Computed values

We ran r²SCAN+rVV10 on tricarbonyl(trimethylenemethane)ruthenium adsorbed on a full inhibitor layer of 2,2,6,6-tetramethyl-3,5-heptanedione (enol) (bound by Hthd + NH2* → C11H19O2* + NH3; 1.7 per nm²), less one molecule per cell, on amorphous Si3N4 with 4.3×10¹⁴ cm⁻² NH2 and 4.3×10¹⁴ cm⁻² NH (1.16 nm² cell) (remark: not checked against measurements; one patch of a glass that a learned potential made; the reference layer relaxed to a lower form; the slab has a lower form) and found that its molecular adsorption energy (negative if bound) is -0.77 eV.
We ran r²SCAN+rVV10 on tetrakis(dimethylamido)hafnium adsorbed on a full inhibitor layer of CF3COOH (bound by CF3COOH + OH* → C2O2F3* + H2O; 4.2 per nm²), less one molecule per cell, on non-crystalline HfO2 with 6.7 surface OH groups per square nanometer (1.19 nm² cell) (remark: not checked against measurements; one patch of a glass that a learned potential made) and found that its molecular adsorption energy (negative if bound) is -0.95 eV.
When pentakis(dimethylamido)tantalum adsorbed on a full inhibitor layer of acetic acid (bound by AcOH + OH* → C2H3O2* + H2O; 3.4 per nm²), less one molecule per cell, on non-crystalline SiO2 with 4.1 surface OH groups per square nanometer (1.45 nm² cell) is calculated with rev-vdW-DF2//r²SCAN+rVV10 (remark: not checked against measurements; one patch of a glass that a learned potential made; the slab has a lower form), the molecular adsorption energy (negative if bound) is -0.72 eV.
When benzotriazole adsorbed on bare Ru(0001) (1.01 nm² cell) is calculated with r²SCAN+rVV10, the molecular adsorption energy (negative if bound) is -3.14 eV.
We ran r²SCAN+rVV10 on acetylacetone (enol) adsorbed on clean copper (111) surface (0.88 nm² cell) and found that its molecular adsorption energy (negative if bound) is -0.81 eV.
We ran RPBE//r²SCAN+rVV10 on H2 adsorbed on a full inhibitor layer of benzaldehyde (bound by benzaldehyde → C7H5O* + ½ H2; 2.0 per nm²) on bare W(110) (1.48 nm² cell) (remark: r2SCAN+rVV10 missed its lab check on layers' densities and losses) and found that its molecular adsorption energy (negative if bound) is 0.12 eV.
We ran optB88-vdW//r²SCAN+rVV10 on MoCl5 adsorbed on a full inhibitor layer of pyridine (bound by pyridine → C5H4N* + ½ H2; 4.5 per nm²) on bare TiN(100) (1.78 nm² cell) (remark: not checked against measurements; its electronic state is in doubt; the adsorbed precursor is ionized, so this holds only at about one per cell) and found that its molecular adsorption energy (negative if bound) is -2.24 eV.
When 1-hexene adsorbed on non-crystalline Al2O3 with 7.2 surface OH groups per square nanometer (1.11 nm² cell) is calculated with r²SCAN+rVV10 (remark: not checked against measurements; one patch of a glass that a learned potential made; the slab has a lower form), the molecular adsorption energy (negative if bound) is -0.74 eV.
When bis(ethylcyclopentadienyl)ruthenium adsorbed on a full inhibitor layer of butanal (bound by butanal → C4H7O* + ½ H2; 5.9 per nm²) on clean molybdenum (110) surface (1.54 nm² cell) is calculated with r²SCAN+rVV10 (remark: not checked against measurements), the molecular adsorption energy (negative if bound) is -0.61 eV.
We ran r²SCAN+rVV10 on HfCl4 adsorbed on a full inhibitor layer of 3-hexyne (bound by hexyne + H* → C6H11*; 2.8 per nm²), less one molecule per cell, on Cu native-oxide surrogate, Cu2O(100) with 5.6 bridging OH per square nanometer (1.43 nm² cell) (remark: not checked against measurements; includes a rearrangement of the surface) and found that its molecular adsorption energy (negative if bound) is -1.43 eV.